Computed values

PBEsol gives the monoclinic CaRb$_{2}$Se$_{4}$Zn$_{2}$(010) surface (space group #12) (6.2-Å-thick slab) a specific surface energy of 0.56 J m-2.

r²SCAN gives the monoclinic NO$_{5}$Sc$_{5}$(100) surface (space group #12) (9.4-Å-thick slab) a specific surface energy of 2.65 J m-2.

BEEF-vdW predicts that the hexagonal In$_{3}$Ir$_{2}$Ti$_{3}$(10-10) surface (space group #189) (19.0-Å-thick slab) (remark: doubtful: it includes the strain energy of another functional's geometry) has a specific surface energy of 1.66 J m-2.

optB88-vdW predicts that the trigonal H$_{2}$SSeY$_{2}$(11-20) surface (space group #164) (5.6-Å-thick slab) (remark: doubtful: it includes the strain energy of another functional's geometry) has a specific surface energy of 1.36 J m-2.

PET-OMAD-S (machine-learned potential) predicts that the tetragonal AlGa$_{4}$Sb$_{5}$(100) surface (space group #82) (9.7-Å-thick slab) has a specific surface energy of 0.68 J m-2.

AM05 predicts that the orthorhombic Hf$_{3}$Se(110) surface (space group #63) (10.1-Å-thick slab) (remark: doubtful: it includes the strain energy of another functional's geometry) has a specific surface energy of 1.92 J m-2.

r²SCAN predicts that the (110) surface of Rb2TeO2F4 (space group C2/m) (10.4 Å film) has a specific surface energy of 0.21 J m-2.

HSE06 predicts that the (100) surface of Ru2Si (space group C2/m) (19.4 Å film) (remark: doubtful: it includes the strain energy of another functional's geometry) has a specific surface energy of 2.97 J m-2.